Calculated properties

At the DFT (r2SCAN) level, MgNi2Ge (#225) shows a density of 7.14 g/cm³, an energy above competing phases of 115 meV/atom, a cohesive energy of 3.97 eV/atom and a states at Fermi level of 0.51 per eV per atom.
At the DFT (r2SCAN) level, Co2SiP4 (#227) shows a density of 4.26 g/cm³, an energy above competing phases of 271 meV/atom, a cohesive energy of 4.17 eV/atom and a states at Fermi level of 0.31 per eV per atom.
According to Boltzmann equation in r2SCAN+rVV10, with Bi's mass set to 121.8, KNaGa2Bi2Sb6 (Pmn21) (temperature: 300, mass of: Bi, mass: 121.8) has a share of the lattice thermal conductivity that is tunnelling between modes at 300 K by the Boltzmann equation in r2SCAN, with one element's mass changed of 10.73 %, a share of the heat-carrying phonons' scattering that is by four-phonon collisions at 300 K by the Boltzmann equation in r2SCAN, with one element's mass changed of 16.7 %, a free path beyond which half of the heat is carried at 300 K by the Boltzmann equation in r2SCAN, with one element's mass changed of 11.9 nm, a lattice thermal conductivity along a at 300 K by the Boltzmann equation in r2SCAN, with one element's mass changed of 1.78 W/(m K), a lattice thermal conductivity along b at 300 K by the Boltzmann equation in r2SCAN, with one element's mass changed of 0.48 W/(m K) and a lattice thermal conductivity along c at 300 K by the Boltzmann equation in r2SCAN, with one element's mass changed of 0.44 W/(m K).
According to the Boltzmann equation for a metal (r2SCAN, scaled by Ziman's formula, with PBEsol's spin-orbit correction), ScHfB4 (#191) (spin-orbit: if heavy) has a phonon-limited resistivity at 77 K by Ziman's formula in r2SCAN, with any correction for spin-orbit coupling of 0.35 μΩ cm.
According to DFT (r2SCAN), Ta3Ir4Al (P4/mmm) has a formation energy of -0.77 eV/atom.
At the DFT (r2SCAN) level, MgPd3B (#140) shows a volume of 14.2 Å³/atom.
According to DFT (r2SCAN), LiC6 (#166) has a density of 2.22 g/cm³, an energy above competing phases of 5 meV/atom, a cohesive energy of 6.78 eV/atom and a states at Fermi level of 0.15 per eV per atom.
At the r2SCAN+rVV10 level, TiCuGe(112) (#62) shows a work function of 4.62 eV.
At the DFT (r2SCAN) level, LiAs3O8 (#65) shows a formation energy of -1.34 eV/atom.
According to DFT (PBEsol), Sc7As4Te3(0001) (#166) has a surface energy of 1.02 J/m2.
According to DFT (r2SCAN), AgNiCoPdO4 (#10) has a bulk modulus of 192 GPa.
According to HSE06, with r2SCAN's spin-orbit correction, BiZn2BF4 (#82) (wavelength: 580, thickness: 600, diameter: 10, bias: 0.5, gap: HSE06, bands: semilocal) has a theoretical band gap in the photodiode of 1.76 eV.
At the DFT (r2SCAN) level, TlBaTiNbO6 (#160) (remark: without LO-TO splitting) shows a highest zone-center phonon frequency of 820 cm-1.
At the DFT (r2SCAN) level, Sn4WO11(100) (#2) shows a surface energy of 0.74 J/m2.
At the r2SCAN+rVV10 level, Cd4InGaAs2S4 (#8) shows a density of 5.04 g/cm³, an energy above competing phases of 19 meV/atom and a cohesive energy of 3.09 eV/atom.
According to DFT (r2SCAN), W2OsN (#187) has a bulk modulus of 384 GPa.